Formula  Space group  Theory  Energy of formation [eV/atom]
YKFr₂I₆  Fm3̄m, No. 225  r²SCAN+rVV10  -1.7